First-principles data

Mg2AuInS4 (space group I-42m), +1% biaxial strain in the (001) plane | PET-MAD-S 1.6 (machine-learned potential) | elastic strain energy 0.676 meV atom⁻¹ | avg. in-plane stress (+ = tension) 0.462 GPa
NaSrSb (space group P6_3/mmc, No. 194), uniaxially strained by +0.5% along [1-100] | AM05 | elastic strain energy 0.039 meV atom⁻¹ | tension-positive uniaxial stress 0.093 GPa
rock-salt GaTe (space group Fm-3m), +0.75% uniaxial strain along [001] | MACE-MPA-0 (machine-learned potential) | elastic strain energy 0.324 meV atom⁻¹ | tension-positive uniaxial stress 0.524 GPa
CaAgTeF (space group P4/nmm, No. 129), uniaxially strained by +1% along [001] | PET-MAD-S 1.6 (machine-learned potential) | elastic strain energy 0.319 meV atom⁻¹ | tension-positive uniaxial stress 0.488 GPa
BaCa5O6 (space group C2/m, No. 12), under biaxial strain of +3% in the (001) plane, other dimensions fixed | HSE06 (remark: doubtful: two programs disagree under PBEsol) | elastic strain energy 18.86 meV atom⁻¹
AuCuBr6 (space group R-3), -2% biaxial strain in the (0001) plane | r2SCAN | elastic strain energy 1.879 meV atom⁻¹ | avg. in-plane stress (+ = tension) -0.535 GPa
SiGe (space group P-6m2, No. 187), (10-10) in-plane biaxial strain of -0.75% | Tersoff (force field) | elastic strain energy 1.417 meV atom⁻¹ | avg. in-plane stress (+ = tension) -1.437 GPa
Ti6W5Al (space group Immm, No. 71), uniaxially strained by -1.5% along [100] | EAM (force field) | elastic strain energy 2.691 meV atom⁻¹ | tension-positive uniaxial stress -3.378 GPa
RuRh8 (space group I4/mmm, No. 139), under biaxial strain of +2% in the (001) plane, other dimensions fixed | GFN1-xTB (tight binding) | elastic strain energy 15.30 meV atom⁻¹ | avg. in-plane stress (+ = tension) 7.518 GPa
Ga5Al3P8 (space group Amm2, No. 38), uniaxially strained by -2% along [001] | GFN1-xTB (tight binding) | elastic strain energy 1.814 meV atom⁻¹ | tension-positive uniaxial stress -1.311 GPa
LaTaN2O (space group Fmmm, No. 69), (100) in-plane biaxial strain of +0.5% | PET-OMAD-S (machine-learned potential) | elastic strain energy 0.921 meV atom⁻¹ | avg. in-plane stress (+ = tension) 2.227 GPa
Sr2Zn2As3 (space group C2/m, No. 12), (001) in-plane biaxial strain of -2.4% | PBEsol | elastic strain energy 10.19 meV atom⁻¹ | avg. in-plane stress (+ = tension) -2.791 GPa
Zn4SSe3 (space group Amm2, No. 38), uniaxially strained by -0.5% along [010] | PET-OMat-S (machine-learned potential) | elastic strain energy 0.127 meV atom⁻¹ | tension-positive uniaxial stress -0.378 GPa
CoRu5Sn6 (space group C2/m, No. 12), under biaxial strain of +2.4% in the (001) plane, other dimensions fixed | CHGNet 0.3.0 (machine-learned potential) | elastic strain energy 17.53 meV atom⁻¹ | avg. in-plane stress (+ = tension) 5.435 GPa
C18H4Cl4As4S4 (space group P-1, No. 2), uniaxially strained by -1.5% along [001] | PET-OMat-S+D3(BJ) (machine-learned potential) | elastic strain energy 0.328 meV atom⁻¹ | tension-positive uniaxial stress -0.446 GPa
InGaAl3Sb5 (space group R3m), +3% biaxial strain in the (0001) plane | PET-OMat-S (machine-learned potential) | elastic strain energy 16.20 meV atom⁻¹ | avg. in-plane stress (+ = tension) 2.637 GPa
NbW3Mo (space group Fmm2), +3% uniaxial strain along [010], other dimensions held | PBEsol (remark: doubtful) | elastic strain energy 18.27 meV atom⁻¹
SiC (space group P3m1), +2% biaxial strain in the (11-20) plane | MEAM (force field) | elastic strain energy 12.15 meV atom⁻¹ | avg. in-plane stress (+ = tension) 9.217 GPa
CdBiAsO5 (space group P-1), -3% biaxial strain in the (001) plane | MACE-MPA-0 (machine-learned potential) | elastic strain energy 8.111 meV atom⁻¹ | avg. in-plane stress (+ = tension) -2.907 GPa
Li4CuBr5 (space group R3m, No. 160), uniaxially strained by +1% along [11-20] | PET-MAD-S 1.6 (machine-learned potential) | elastic strain energy 0.188 meV atom⁻¹ | tension-positive uniaxial stress 0.238 GPa
C12H12N2Te2 (space group P-1, No. 2), uniaxially strained by -1.5% along [001] | PET-OMAD-S+D3(BJ) (machine-learned potential) | elastic strain energy 0.107 meV atom⁻¹ | tension-positive uniaxial stress -0.202 GPa
GeSb4Se7 (space group P-3m1, No. 164), uniaxially strained by +1% along [1-100] | r2SCAN+rVV10 | elastic strain energy 0.607 meV atom⁻¹ | tension-positive uniaxial stress 0.756 GPa
InAl5As5Sb (space group Cm, No. 8), uniaxially strained by +1.6% along [010] | r2SCAN | elastic strain energy 1.991 meV atom⁻¹ | tension-positive uniaxial stress 1.606 GPa
YPd6Sb (space group P4/mmm, No. 123), uniaxially strained by -2.4% along [001] | PET-MAD-S 1.6 (machine-learned potential) | elastic strain energy 3.202 meV atom⁻¹ | tension-positive uniaxial stress -2.538 GPa
MgPb3Se2Te2 (space group R3m, No. 160), (10-10) in-plane biaxial strain of -2% | GFN1-xTB (tight binding) | elastic strain energy 5.828 meV atom⁻¹ | avg. in-plane stress (+ = tension) -1.775 GPa
Ba3Mg2Cu2As4 (space group P-3m1, No. 164), uniaxially strained by +2% along [11-20] | PBEsol | elastic strain energy 2.709 meV atom⁻¹ | tension-positive uniaxial stress 1.733 GPa
InGa6P4Sb3 (space group Cm), +1% uniaxial strain along [010] | PBEsol | elastic strain energy 0.666 meV atom⁻¹ | tension-positive uniaxial stress 0.953 GPa
Lu4CuIn3 (space group P4/mmm), +1.6% biaxial strain in the (001) plane | PET-MAD-S 1.6 (machine-learned potential) | elastic strain energy 3.445 meV atom⁻¹ | avg. in-plane stress (+ = tension) 1.432 GPa
Cd2Hg4S3Se3 (space group Cm, No. 8), (100) in-plane biaxial strain of -0.8% | PET-MAD-S 1.6 (machine-learned potential) | elastic strain energy 0.392 meV atom⁻¹ | avg. in-plane stress (+ = tension) -0.277 GPa
In4N3P (space group Cm), +2.4% biaxial strain in the (001) plane, other dimensions held | PBEsol | elastic strain energy 13.67 meV atom⁻¹ | avg. in-plane stress (+ = tension) 5.274 GPa
Y4PtAl3 (space group Pmm2, No. 25), (010) in-plane biaxial strain of -3% | MACE-MPA-0 (machine-learned potential) | elastic strain energy 11.89 meV atom⁻¹ | avg. in-plane stress (+ = tension) -2.812 GPa
AgCuCdSiTe4 (space group I-4), +1.6% biaxial strain in the (001) plane, other dimensions held | LDA | elastic strain energy 5.296 meV atom⁻¹ | avg. in-plane stress (+ = tension) 1.859 GPa